{"formula": "CuPa2O6", "sg": "P21/c", "xc": "r2SCAN", "density [g/cm3]": 9.20, "crystal binding energy relative to isolated atoms [eV/atom]": 6.86}
{"formula": "TmNiB2", "sg": "Pnma", "xc": "PBE", "density [g/cm3]": 9.06, "formation energy ΔEcp relative to the most competing phases [meV per atom]": 87, "total DOS at the Fermi energy [per eV per atom]": 0.51}
{"formula": "ZrNiGe", "sg": "P63mc", "xc": "PBE", "net magnetic moment μ [μB/atom]": 0.0}
{"formula": "SrFe2O4", "sg": "R32", "xc": "r2SCAN+U", "net magnetic moment μ [μB/atom]": 0.0}
{"formula": "UBC", "sg": "Cmcm", "case": "no spin", "xc": "r2SCAN", "formation energy from the elements [eV/atom]": -0.5}
{"formula": "W2CrB6", "sg": "Cmcm", "case": "no spin", "xc": "PBE", "K0 [GPa]": 294}
{"formula": "Lu2VO5", "sg": "C2/m", "xc": "r2SCAN", "maximum local magnetic moment [Bohr magnetons]": 0.70, "volume magnetization μ0M [T]": 0.00, "energy advantage of parallel spin alignment over the best alternative arrangement [meV per magnetic atom]": -58.8}
{"formula": "La3B2N4", "sg": "Immm", "xc": "r2SCAN", "modulus of rigidity [GPa]": 79, "modulus of elasticity in tension [GPa]": 200}